First-principles data

r2SCAN+rVV10 predicts that n = 3 Ruddlesden–Popper Ti<sub>3</sub>Sr<sub>4</sub>O<sub>10</sub> has a mass per unit volume of 5.11 g/cm^3, a ΔE vs. competing phases of 0 meV atom⁻¹ and a cohesive energy of 6.49 eV atom⁻¹.

r2SCAN+rVV10 gives InPd<sub>2</sub>Sr (P6<sub>3</sub>/mmc) a mass per unit volume of 7.42 g/cm^3, a ΔE vs. competing phases of 25 meV atom⁻¹, a cohesive energy of 4.04 eV atom⁻¹ and a N(E<sub>F</sub>) of 0.43 per eV per atom.

r2SCAN gives ThCo2Ge2 (I4/mmm) a mass per unit volume of 9.86 g/cm^3, a ΔE vs. competing phases of -54 meV atom⁻¹, a cohesive energy of 5.20 eV atom⁻¹ and a N(E<sub>F</sub>) of 0.51 per eV per atom.

r2SCAN+rVV10 predicts that GaMg<sub>2</sub>CuSe<sub>4</sub> (Pmn2<sub>1</sub>) has a mass per unit volume of 4.35 g/cm^3, a ΔE vs. competing phases of 40 meV atom⁻¹ and a cohesive energy of 3.68 eV atom⁻¹.